transition-state theory on HSE06-D3(BJ)//r²SCAN+rVV10 run on amorphous HfO2 surface with an OH density of 6.7 nm⁻², reaction [C7H17NO2Si]H* + Hf(NMe2)4 → [C7H17NO2Si]Hf(NMe2)3* + HNMe2 (Hf(NMe2)4 = tetrakis(dimethylamido)hafnium) at a full inhibitor layer of (3-aminopropyl)triethoxysilane (bound by APTES + H* → SiC7H18NO2* + C2H6O; 1.7 per nm²), less one molecule per cell,, in-plane cell area 1.19 nm², pressure of the gas 10 Pa (remark: not checked against measurements; one patch of a glass that a learned potential made; the reference layer relaxed to a lower form; with estimated vibrations) finished: log10 of the rate constant of the reaction from the adsorbed state in s⁻¹ (250 °C) = -3.1
r²SCAN+rVV10 run on bare (100) face of TiN, reaction RuO4 → RuO3* + O* at a full inhibitor layer of 1-hexyne (bound by BuCCH → C6H9* + ½ H2; 5.6 per nm²), 1.78 nm² supercell (remark: not checked against measurements; a surface atom is drawn up, over an unknown barrier; the inhibitors move aside, over an unknown barrier; the top may be a constrained point on the way into the layer; the top of the way in, as none of the reaction's own was located) finished: transition-state energy (relative to the separated reactants) = -0.66 eV, shift of the transition-state energy by the inhibitor (inhibited less uninhibited surface, each at its best site) = 6.32 eV